Calculated properties

compound, symmetry, theory, result
Cs₂KNpCl₆, No. 166, r2SCAN+rVV10, neptunium site moment 3.66 μ_B
RbYNiCl6, P312, r2SCAN+U+rVV10, nickel site moment 1.69 μ_B; chlorine site moment 0.04 μ_B
V2OF5, P1, r2SCAN+U, oxygen site moment -0.19 μ_B
C₂₈H₂₂CuN₈O₆, No. 2, r2SCAN+rVV10, copper site moment 0.64 μ_B
PbPuCl₆, No. 148, r2SCAN+rVV10, plutonium site moment 3.87 μ_B
Ce₄U₂O₁₁, No. 5, r2SCAN+U, uranium site moment 1.61 μ_B
Rb₃MoF₈, No. 36, r2SCAN+U, molybdenum site moment 0.57 μ_B
RbMn₂PuBr₈, No. 147, r2SCAN+U, manganese site moment 4.37 μ_B; plutonium site moment 4.85 μ_B
YbFeTeO₆, No. 163, r2SCAN+U, ytterbium site moment -0.91 μ_B; iron site moment 4.01 μ_B; oxygen site moment 0.09 μ_B
Mg₂HfFe₉, No. 166, r2SCAN, magnesium site moment -0.17 μ_B; hafnium site moment -0.49 μ_B
V4OF11, C2, r2SCAN+U, oxygen site moment -0.24 μ_B
Rb₃Li₂VF₉, No. 12, r2SCAN+U, vanadium site moment 0.78 μ_B
Mg₂RhIrO₆, No. 146, r2SCAN, rhodium site moment 0.28 μ_B; iridium site moment 0.67 μ_B
Cs₃Sr₂NpO₆, No. 12, r2SCAN, neptunium site moment 1.84 μ_B
Ba₂EuMoO₆, No. 225, r2SCAN, europium site moment 6.27 μ_B; molybdenum site moment 0.29 μ_B
K3GdBr6, C2, r2SCAN+rVV10, gadolinium site moment 6.97 μ_B
WPt₁₂In₃, No. 123, r2SCAN, tungsten site moment 0.14 μ_B
Rb₂HgAcF₈, No. 2, r2SCAN, mercury site moment 0.32 μ_B
Zr2TiInC, P4/mmm, r2SCAN, zirconium site moment 0.05 μ_B; titanium site moment 0.46 μ_B; indium site moment -0.03 μ_B; carbon site moment -0.03 μ_B
La₅Si₃, No. 193, r2SCAN, silicon site moment -0.03 μ_B
Rb₃CeAc₂O₆, No. 12, r2SCAN+U, cerium site moment 0.93 μ_B
RbK₃Pt₂As₂, No. 6, r2SCAN+rVV10, platinum site moment 0.14 μ_B
AgUBr5, C2/c, r2SCAN+rVV10, uranium site moment 1.96 μ_B
CsCeHgBr₆, No. 149, r2SCAN+rVV10, cerium site moment 1.01 μ_B